Crystal, Symmetry, Method, Phonon resistivity ρph perpendicular to c at T = 300 K [μΩ-cm], c-axis resistivity due to electron-phonon scattering at 300 K [μΩ-cm], Electron-phonon coupling parameter, Conduction-electron mean free path at 300 K [nm]
RuTa2, P4/mmm, r2SCAN meta-GGA, 41.21, 89.81, 0.708, 3.490